Task: estimate the r²SCAN result for an O atom (neighbours Ga at 1.86 Å (which has 4 O), Zn at 1.92 Å (3 O), Zn at 2.13 Å (4 O), In at 2.29 Å (6 O); 2.5 Å from the defect) at an O vacancy (charge +2; the missing O was bonded to 1 Ga and 3 Zn; nearest metals Zn at 2.2 Å, Ga at 2.5 Å, Zn at 2.6 Å, Zn at 2.7 Å and Zn at 3.4 Å) in amorphous indium gallium zinc oxide with an atomic ratio of In:Ga:Zn = 1:3:6 (remark: not checked against measurements; a learned potential made the glass; without the cell's charged background, about 0.2 eV higher per unit of positive charge; with the core hole its sign may differ).
Answer: O 1s BE shift (initial state only) vs. mean O BE of the defect-free film 0.96 eV and initial-state O 1s core-level binding energy shift relative to the same atom in the defect-free structure 0.87 eV

Q: What does HSE06 ΔSCF on r2SCAN geometries give for a Ga atom (with a share of the trapped electrons; neighbours O at 1.91, 1.93, 2.06 and 2.23 Å; nearest metal In at 2.68 Å; 1.56 Å from the defect) at an O vacancy (charge 0; the missing O was bonded to 1 In and 2 Ga; nearest metals Ga at 1.6 Å, In at 1.7 Å, Ga at 2.4 Å, Zn at 2.6 Å and In at 3.4 Å) in amorphous indium gallium zinc oxide with an atomic ratio of In:Ga:Zn = 3:1:1 (remark: not checked against measurements; a learned potential made the glass)?
A: The Ga 2p BE shift vs. mean Ga BE of the defect-free film is 0.02 eV.

Task: estimate the scalar-relativistic LDA result for an isolated neutral Fe–In atom pair (lowest state found, referenced to the free atoms) (remark: not checked against measurements).
Answer: interatomic potential at 0.3 Å 8089.8 eV, interatomic potential at 0.35 Å 5445.5 eV, interatomic potential at 0.4 Å 3794.4 eV, interatomic potential at 0.45 Å 2735.5 eV, interatomic potential at 0.5 Å 2001.0 eV and interatomic potential at 0.6 Å 1058.5 eV

Q: What does transition-state theory on RPBE with r2SCAN+rVV10's prefactor give for one Ru atom adsorbed on the Cu(110) slab with an applied equibiaxial tensile strain of 1.5% (remark: not checked against measurements; the adatom is metastable, as it's lower once it enters or rearranges the surface)?
A: The Γ_hop per path in the second easiest direction at 25 °C is 1.1e-16 s⁻¹, the Γ_hop per path in the second easiest direction at 100 °C is 5.9e-11 s⁻¹, the Γ_hop per path in the second easiest direction at 250 °C is 0.00021 s⁻¹ and the Γ_hop per path in the second easiest direction at 400 °C is 0.87 s⁻¹.